Within HSE06 (partly with r2SCAN force constants) + T-matrix and Boltzmann transport, a sulfur-on-carbon substitution (S_C) in 4H-silicon carbide (4H, hexagonal carbon site, +2 charge state, defect density 1e20 cm⁻³, electron-phonon scattering neglected, isotropic average) (remark: the same calculation in r2SCAN missed its lab check on dopants that give free carriers; the defect's scattering is probably a little low) is found to have a lattice thermal conductivity at 200 K of 570 W/(m K), a lattice thermal conductivity at 400 K of 207 W/(m K) and a lattice thermal conductivity at 600 K of 131 W/(m K).